Simulation summary

r²SCAN gives La6PSbSe4 in C2/m, #12 (in the La6AsPSe4 lattice) a nearest-neighbor distance averaged over all atoms of 3.020 angstrom and an average nearest-neighbor distance at the 6-coordinate Sb site of 3.129 angstrom.
r²SCAN gives ordered Hg0.5Zn0.5S in Pna21, #33 an atomic volume of 23 Å³ per atom.
r²SCAN gives Au2Cu in C2/m, #12 (in the PdAu2 lattice) (remark: without LO-TO splitting) an ω_max(Γ) of 141 cm-1.
PET-MAD-S 1.6 (machine-learned potential) predicts that BaCdGaPd in R3m, #160 (remark: without LO-TO splitting) has an ω_max(Γ) of 163 cm-1.
HISS gives CaGeHIn in P3m1, #156 an atomic volume of 20 Å³ per atom.
AM05 predicts that KIBr2 in R-3m has a lowest optical phonon frequency at Γ (imaginary shown as negative) of 18.54 cm-1.
PET-OMAD-S+D3(BJ) (machine-learned potential) predicts that ordered Sn0.5Ge0.5Se2 in C2/m, #12 (-1.5% (100) biaxial strain) has a lowest optical phonon frequency at Γ (imaginary shown as negative) of 60.02 cm-1.
r²SCAN+rVV10 gives Al2SeTe3Tl2 in P3m1, #156 an E_f of -0.3 eV atom⁻¹.
r²SCAN predicts that Ag2Te in P63/mmc has a DOS within ~0.2 eV of E_F of 0.141 states/eV per atom.
HSE gives BaCaIn2Mg2 in P-3m1, #164 (remark: without LO-TO splitting) an ω_max(Γ) of 231 cm-1.
PBEsol+D3 gives β-cristobalite-type GeO2 in I-42d, #122 (+2.4% uniaxial strain parallel to [001]) a theoretical direct band gap of 4.060 eV. When unstrained GeO2 (rutile, P42/mnm) is measured, the band gap is 4.68 eV.
PBEsol+DMFT gives MnPt2 in Immm, #71 (in the VPt2 lattice) a maximum long-time d-shell magnetic moment in the paramagnetic phase of 3.652 Bohr magnetons and a highest instantaneous on-site magnetic moment of the d electrons of 3.808 Bohr magnetons.
GGA-PBEsol gives Cl6Cu2NaSc in R-3, #148 an E_f of -1.4 eV atom⁻¹.
LDA predicts that Au2Cs3I in Immm, #71 has an E_f of -0.7 eV atom⁻¹.
LDA gives CrF6Y in Fm-3m, #225 an E_f of -3.5 eV atom⁻¹.
OFR2 gives Be4Cd3Se8Zn in P1, #1 (remark: doubtful: it includes the strain energy of another functional's geometry) a mixing energy relative to BeZnSe2 and BeCdSe2 in the Pna21 structure of 5.629 meV atom⁻¹.